Calculated properties

Crystal & Space group & Method & Shear modulus of elasticity [GPa] & E-modulus [GPa] \\
\hline
UCo$_2$Ni$_3$ & R3m & DFT-r2SCAN & 84 & 217 \\